Simulation summary

Compound; Case; Method; Remark; C_Q(¹⁷O) [MHz]; Asymmetry parameter of the nuclear quadrupole interaction
non-crystalline Ga-Zn oxide of metal composition Ga:Zn = 5:1; "O atom (bonded to 4 Ga; 2.66 Å from the defect) at interstitial H (charge -1; as H on metal; nearest metals Ga at 1.7 Å, Ga at 1.9 Å, Ga at 2.7 Å, Ga at 3.3 Å and Ga at 3.4 Å)"; r²SCAN; "such values missed their lab check; a learned potential made the glass; usually not the lowest form at this charge"; -2.79; 0.85